Computed values

r2SCAN predicts that an O atom (neighbours Ga at 1.88 Å (which has 4 O), In at 2.10 Å (6 O), Zn at 2.22 Å (5 O), In at 2.36 Å (5 O); 2.82 Å from the defect) at an O vacancy (charge +2; the missing O was bonded to 1 In, 1 Ga and 2 Zn; nearest metals In at 2.3 Å, Zn at 2.4 Å, Zn at 2.5 Å, Ga at 2.8 Å and Zn at 3.4 Å) in low-density amorphous InGaZnO4 (5.24 g/cm³) (remark: not checked against measurements; a learned potential made the glass; without the cell's charged background, about 0.2 eV higher per unit of positive charge; with the core hole its sign may differ) has an initial-state ΔBE(O 1s) vs. the O mean in the defect-free film of 0.47 eV and an O 1s BE shift (initial state only, same atom, defective minus pristine) of 0.64 eV.